Simulation summary

ordered CdSe$_{0.1}$S$_{0.1}$Te$_{0.8}$ (Cm)
functional: r2SCAN
calculated energy band gap: 0.73 eV